We ran r2SCAN on Ta at the coincidence interface of Ru(0001) with Si-terminated 3C-SiC(111) (most stable site, one solute atom per 0.76 nm², matched at 4:3 surface cells, rotated by 30°, SiC strained by 1.4% and 1.4%) (remark: an idealized interface, with no sites tried inside the SiC) and found that its shortest Ta-C distance from the solute is 2.46 Å, its shortest Ta-Ru distance from the solute is 2.68 Å, its shortest Ta-Si distance from the solute is 2.77 Å, its Bader charge of the Ta solute is 1.43 e, its Hirshfeld magnetic moment of the Ta solute is 0.00 μB and its Voronoi volume of the Ta solute is 14.7 Å³.